With DFT-PBEsol, we obtain for Sc2RhAu in P4/mmm a formation energy of -0.89 eV/atom. With SevenNet-l3i5 (machine-learned potential), we obtain for monoclinic CuF6GaK2 in C2/m, no. 12 a formation energy of -2.44 eV/atom. Calculations on Ba2Ca2SiGeS8 in Pm with AM05 (remark: doubtful: it includes the strain energy of another functional's geometry) yield a formation energy of -1.47 eV/atom. With DFT (LDA), we obtain for tetradymite-type Sb2SeTe2 (remark: doubtful: it includes the strain energy of another functional's geometry) a formation energy of -0.13 eV/atom. Calculations on tetragonal Cs2MgPbSe4 in I-42m, no. 121 with r2SCAN+rVV10 yield a formation energy of -1.08 eV/atom. Calculations on TiWGe in P-62m with DFT-r2SCAN yield a formation energy of -0.28 eV/atom. Calculations on AuIn2 in P4/nmm with DFT-HSE06 (remark: doubtful: it includes the strain energy of another functional's geometry) yield a formation energy of -0.06 eV/atom. As measured, AuIn2 (Fm-3m) has a formation enthalpy of -18 kcal/mol (298.15 K). With DFT-r2SCAN, we obtain for orthorhombic FS2Ta in Imma, no. 74 a formation energy of -1.47 eV/atom.